Simulation summary

Crystal & Symmetry & System & Functional & Remark & Result \\
\hline
rhombohedral perovskite LaAlO$_3$ & - & silver at an interstitial site (Ag$_\text{i}$) & HSE06 & the guest may have taken a host atom's site & Ag–O nearest-neighbour bond length for charge -1 2.26 Å \\
ferroelectric LiNbO$_3$ & R3c & silver replacing niobium (AgNb) & r2SCAN & - & Ag–O nearest-neighbour bond length for charge +6 1.96 Å; displacement of Ag from the lattice site in charge state +6 0.31 Å; Ag–O nearest-neighbour bond length for charge +4 1.97 Å; displacement of Ag from the lattice site in charge state +4 0.31 Å; Ag–O nearest-neighbour bond length for charge +3 1.95 Å; displacement of Ag from the lattice site in charge state +3 0.27 Å \\
MgAl2O4 spinel & Fd-3m & Ag on Mg's site & DD-RSH-CAM & this charge state isn't settled & Ag–O nearest-neighbour bond length for charge +3 1.96 Å; displacement of Ag from the lattice site in charge state +3 0.15 Å \\